Crystal, Space group, Theory, E_f [eV atom⁻¹]
Nb20WO53, P4/m, r²SCAN, -2.8